Computed values

When rock-salt NbC (Fm-3m) is calculated with PBE+SOC, the D(E) averaged from about 0.2 eV below to about 0.2 eV above EF is 0.368 states/eV per atom and the avg. Fermi velocity vF is 7.934 10⁵ m/s. When tetragonal ordered Zr₀.₅Ti₀.₅N (P4/mmm) is calculated with PBEsol, the D(E) averaged from about 0.2 eV below to about 0.2 eV above EF is 0.421 states/eV per atom and the avg. Fermi velocity vF is 7.264 10⁵ m/s. When trigonal Zr₂InTe₃ (P-3m1) is calculated with PBE, the D(E) averaged from about 0.2 eV below to about 0.2 eV above EF is 0.475 states/eV per atom. We ran PBE on tetragonal VMo₂GeSi₅ (I4mm) and found that its D(E) averaged from about 0.2 eV below to about 0.2 eV above EF is 0.277 states/eV per atom. We ran PBEsol on cubic Fe₃AlB (Pm-3m) and found that its D(E) averaged from about 0.2 eV below to about 0.2 eV above EF is 0.733 states/eV per atom, its electron spin polarization in an energy window around EF is -67.13 % and its largest on-site spin moment is 1.437 μ_B. When FeNi5 (P-3m1) (+2.4% uniaxial strain along [0001], other dimensions held) is calculated with PBE, the D(E) averaged from about 0.2 eV below to about 0.2 eV above EF is 1.390 states/eV per atom, the electron spin polarization in an energy window around EF is -74.78 %, the largest on-site spin moment is 2.560 μ_B, the total energy per atom referenced to zero strain is 6.449 meV/atom and the uniaxial tensile stress (negative in compression) is 8.011 GPa. We ran revTPSS on SnBiSbSe4 (R3m) (+2% uniaxial strain along [0001], other dimensions held) and found that its D(E) averaged from about 0.2 eV below to about 0.2 eV above EF is 0.419 states/eV per atom. When orthorhombic TaMo₂ (Fmmm) (lattice parameters set to WMo₂ values) is calculated with LDA (VWN), the D(E) averaged from about 0.2 eV below to about 0.2 eV above EF is 0.514 states/eV per atom and the avg. Fermi velocity vF is 7.815 10⁵ m/s. When TaVS5 (I4mm) (at 2 GPa) is calculated with PBEsol, the D(E) averaged from about 0.2 eV below to about 0.2 eV above EF is 0.555 states/eV per atom. When α-Ti (P6₃/mmc) (external pressure of 12 GPa) is calculated with PBE, the D(E) averaged from about 0.2 eV below to about 0.2 eV above EF is 1.003 states/eV per atom and the avg. Fermi velocity vF is 2.873 10⁵ m/s. When trigonal TiZr₂N₃ (P-3m1) is calculated with LDA (VWN), the D(E) averaged from about 0.2 eV below to about 0.2 eV above EF is 0.331 states/eV per atom. We ran PBEsol on PbSi3 (R3m) (on the lattice of SnSi3) and found that its D(E) averaged from about 0.2 eV below to about 0.2 eV above EF is 0.127 states/eV per atom. When AgPd3Zn4 (R-3m) is calculated with PBE, the D(E) averaged from about 0.2 eV below to about 0.2 eV above EF is 0.369 states/eV per atom. We ran PBE on orthorhombic W₂Ti₂Si₃Ge (Pmm2) (-1% equibiaxial strain in (010)) and found that its D(E) averaged from about 0.2 eV below to about 0.2 eV above EF is 0.382 states/eV per atom. We ran PBE on monoclinic ZrVC₂ (C2/m) (uniaxial strain ∥ [100]: +1.6%) and found that its D(E) averaged from about 0.2 eV below to about 0.2 eV above EF is 0.440 states/eV per atom, its total energy per atom referenced to zero strain is 2.672 meV/atom and its uniaxial tensile stress (negative in compression) is 4.944 GPa. When hexagonal SrGa₂ (P6/mmm) (uniaxial strain ∥ [1-100]: -3%) is calculated with r²SCAN, the D(E) averaged from about 0.2 eV below to about 0.2 eV above EF is 0.374 states/eV per atom, the avg. Fermi velocity vF is 6.220 10⁵ m/s and the uniaxial tensile stress (negative in compression) is -4.096 GPa. We ran r²SCAN on tetragonal PbSiGe₂ (P-4m2) (remark: doubtful) and found that its D(E) averaged from about 0.2 eV below to about 0.2 eV above EF is 0.052 states/eV per atom. When orthorhombic NbMo (Cmmm) (+5.4% [010]/[001] shear strain) is calculated with SCAN, the D(E) averaged from about 0.2 eV below to about 0.2 eV above EF is 0.610 states/eV per atom, the avg. Fermi velocity vF is 7.657 10⁵ m/s, the total energy per atom referenced to zero strain is 18.71 meV/atom and the shear component of the stress tensor is 6.409 GPa. When tetragonal ordered Sn₀.₅Ge₀.₅Pb₃ (P-42m) (-0.75% equibiaxial strain in (001)) is calculated with TPSS, the D(E) averaged from about 0.2 eV below to about 0.2 eV above EF is 0.244 states/eV per atom. When monoclinic AuHgPbP₂ (Cm) (uniaxial strain ∥ [001]: -3.6%, transverse dimensions constant) is calculated with PBEsol, the D(E) averaged from about 0.2 eV below to about 0.2 eV above EF is 0.382 states/eV per atom, the total energy per atom referenced to zero strain is 4.167 meV/atom and the uniaxial tensile stress (negative in compression) is -2.037 GPa. We ran rSCAN on hexagonal LaZnGa (P-6m2) and found that its D(E) averaged from about 0.2 eV below to about 0.2 eV above EF is 0.841 states/eV per atom and its avg. Fermi velocity vF is 3.491 10⁵ m/s. When rhombohedral ordered CdS₀.₅Se₀.₅ (R-3m) is calculated with PBEsol, the D(E) averaged from about 0.2 eV below to about 0.2 eV above EF is 0.236 states/eV per atom and the avg. Fermi velocity vF is 3.265 10⁵ m/s. We ran PBE on a free-standing 2D crystal of WSnS₄ and found that its D(E) averaged from about 0.2 eV below to about 0.2 eV above EF is 0.327 states/eV per atom. When WMoN2 (P-3m1) (+1.5% uniaxial strain along [0001]) is calculated with PBEsol, the D(E) averaged from about 0.2 eV below to about 0.2 eV above EF is 0.461 states/eV per atom and the avg. Fermi velocity vF is 7.188 10⁵ m/s.